Crystal & Space group & Case & Functional & Remark & Mean density of states in a window of roughly ±0.4 eV centred on E$_{F}$ [states/eV per atom] \\
\hline
kotulskite (PdTe) & P63/mmc & P substituting for Te, 1 in 16 & r2SCAN+SOC & - & 0.497 \\
Au$_{5}$Ag & P-6m2 & Ga-on-Au substitution (Ga$_{\mathrm{Au}}$) (site 3 of 3), doped with 5% gallium & WC & doubtful: the k-mesh, or the interpolation on it, may be too coarse & 0.314 \\